Calculated properties

| crystal | symmetry | case | method | remark | result |
|---|---|---|---|---|---|
| cubic zirconium vanadate | #205 | Ru substituting for vanadium (Ru_V), on 1 of 8 sublattice sites | EV93 | - | net spin moment of the cell 1.001 μB; largest spin moment on one atom 0.556 μB |
| Mo2W2V7(001) surface | #12 | 17.1 Å thick film | r2SCAN | - | calculated band gap 0.00 eV |
| PoSe3 | Im-3m | (001) surface, 8.8 Å film | HSE06 | - | density of states within about 0.2 eV of the Fermi level 0.528 states/eV per atom |
| NbW2TiO8 | #35 | - | PET-OMat-S (machine-learned potential) | doubtful: it relaxed to a cell whose proportions differ from the given one's by over 8% | lowest optical phonon at the zone centre (negative if imaginary) -123.3 cm⁻¹ |
| GaGe2Bi(110) surface | #122 | 8.5 Å thick film | HSE06 | - | calculated band gap 0.00 eV |
| α-cristobalite beryllium fluoride(001) surface | #92 | 5.0 Å thick film | HSE12 | - | calculated smallest direct gap 9.839 eV |
| Hf3Sc2YC3N3 | #8 | - | HSE06 | - | calculated band gap 0.00 eV |
| Cu2SrSi2(100) surface | #139 | 8.3 Å thick film | SOGGA | - | density of states within about 0.2 eV of the Fermi level 0.390 states/eV per atom |
| potassium dimolybdate | #2 | N substituting for O (N_O) (site 3 of 7), on 1 of 28 sublattice sites | LDA | - | net spin moment of the cell 1 μB; largest spin moment on one atom 0.820 μB |
| Bi3SeS3(010) surface | #11 | 5.7 Å thick film | PBEsol | - | work function 4.50 eV |
| GaIrCaBa | #160 | - | r2SCAN | - | density of states within about 0.2 eV of the Fermi level 0.750 states/eV per atom; mean Fermi velocity 2.739 10⁵ m/s |
| ZrHf5C3N3 | #156 | neutral N-site vacancy (V_N) (site 1 of 3), 36-atom host supercell | PBEsol | - | density of states within about 0.4 eV of the Fermi level 0.238 states/eV per atom |
| BiSnAu3In4 | #156 | Cd substituting for In (Cd_In) (site 2 of 4), on 1 of 16 sublattice sites | HISS | - | density of states within about 0.4 eV of the Fermi level 0.299 states/eV per atom |
| ZrAgAl | P-6m2 | (11-20) surface, 9.0 Å film | HSE06 | doubtful: it includes the strain energy of another functional's geometry | surface energy 1.71 J/m2 |
| KAg3ZrS4 | P-43m | - | r2SCAN | - | mean electron effective mass 0.34 m_e |
| La2GeI2 | #164 | atomically thin sheet, 1 ML | rVV10 | - | cleavage energy 0.27 J/m2 |
| SiSe | C2/m | - | HSE06 | - | calculated band gap 0.56 eV |
| strontium yttrium tantalate(010) surface | #14 | 5.9 Å thick film | r2SCAN | - | electron affinity 1.54 eV |
| In3Ga3Se4Te2 | Cm | sheet, 2 layers | r2SCAN+D3(BJ) | - | calculated smallest direct gap 1.457 eV |
| YbPd2 | Fd-3m | - | r2SCAN-L | - | volume 18.5 Å³/atom |
| ZnIr2Y3Mg3 | #157 | Ta substituting for Y (Ta_Y), on 1 of 9 sublattice sites | HSE06 | - | substitution energy 1.65 eV |
| CuPt7 | #225 | Re substituting for Pt (Re_Pt) (next to 12 Pt), on 1 of 28 sublattice sites | r2SCAN+rVV10 | doubtful | substitution energy -1.11 eV |
| ordered ZnTe0.375Se0.625 | #8 | - | PET-MAD-S 1.6+D3(BJ) (machine-learned potential) | - | formation energy -0.62 eV/atom |
| ScAlO3 | P21/m | (010) surface, 9.7 Å film | HSE06 | - | calculated smallest direct gap 5.105 eV |
| SnGaPt4 | #123 | neutral Sn-site vacancy (V_Sn), relative to the pure elements, supercell of 24 atoms | PBEsol | - | formation energy 4.20 eV |
| InAg3Ba | #107 | - | r2SCAN | - | density of states within about 0.4 eV of the Fermi level 0.460 states/eV per atom |
| Sn2BaCs2Te4 | #12 | neutral Sn-site vacancy (V_Sn), relative to the pure elements, supercell of 27 atoms | PBEsol | - | formation energy 1.96 eV |
| CsAsH(010) surface | #12 | 8.5 Å thick film | MS0 | - | electron affinity 2.18 eV |
| rhombohedral aluminum carbide | - | Mn substituting for Al (Mn_Al) (site 2 of 2), on 1 of 16 sublattice sites | SCAN | - | net spin moment of the cell 4 μB; largest spin moment on one atom 3.804 μB |
| NiPt4Co(110) surface | #123 | 7.7 Å thick film | r2SCAN | - | density of states within about 0.2 eV of the Fermi level 0.967 states/eV per atom; spin polarisation near the Fermi level -42.94 %; largest spin moment on one atom 2.305 μB |
| RuIn3 | - | (100) film, about 10 Å thick, with Tl for the outermost In | vdW-DF | - | calculated band gap 0.00 eV |
| In2SrP2 | #166 | - | r2SCAN+D3(BJ)-ATM | - | mean electron effective mass 0.10 m_e |